First-principles data

Within HSE06+D3(BJ), interstitial H near the interface of amorphous Al2O3 on SnO(001) (depth 0.0 Å in SnO from interface 1, O-bonded (1) at charge +1, Sn-bonded (1) at charge -1) (remark: one site in one model; shallow levels aren't counted; its depth differs with its charge) is found to have a stable charge across the gap of SnO of 1 e.